Calculated properties

[r2SCAN] Ca2Zr3Ta4C8 [P-3m1]: average volume per atom = 13.5 Å^3/atom